First-principles data

When CHCO/Ir(100) is calculated with rev-vdW-DF2, the Bader charge on the adsorbate (net) is -0.40 e, the adsorption-induced work function change at a coverage of one adsorbate per 1.19 nm² is 0.14 eV and the maximum harmonic vibrational wavenumber of the adsorbate is 2979 cm^-1.
When those unreacted N-H bonds that were held in place (21 per cell) around the step N-H* + SiPh(OMe)3 → N-SiPh(OMe)2* + MeOH on β-Si3N4(0001) with 6.0 NH2 and 6.0 NH per nm² (1.5 nm² cell) is calculated with finite-field PBEsol (remark: not checked against measurements; each bond is taken as a local mode), the total IR absorption intensity of these bonds' stretches in the step's initial state (E-field along the surface normal) is 231 km/mol.
When oxygen vacancy near the a-La2O3/a-HfO2 interface (d = 2.3 Å from interface 1 into a-La2O3, local coordination 4 × La) is calculated with DFT-HSE06 (remark: one site in one model; the glass itself may hold the carrier; not converged with the cell's size; this method missed its lab check), the E(-1/-2) − E_V, with E_V of amorphous La2O3 is 4.49 eV, the E_C − E_t (-1/-2, a-La2O3) is 0.23 eV, the E(-1/-2) − E_V, with E_V of amorphous HfO2 is 5.19 eV and the E_C − E_t (-1/-2, a-HfO2) is 0.37 eV.
We ran DFT-r2SCAN on an O atom (bonded to 1 In, 1 Ga and 1 Zn; 3.85 Å from the defect) at interstitial H (charge -1; as a hydroxyl; nearest metals Zn at 2.4 Å, Ga at 2.4 Å, Ga at 2.6 Å, Ga at 2.8 Å and Zn at 3.1 Å) in amorphous multicomponent oxide with In, Ga and Zn cations in a mole ratio of 1:3:6 (remark: such values missed their lab check; a learned potential made the glass; metals trap two of the electrons, and in HSE06 such forms are almost never as stable as charge +1) and found that its ¹⁷O QCC (C_Q) is 4.62 MHz and its EFG tensor asymmetry is 0.87.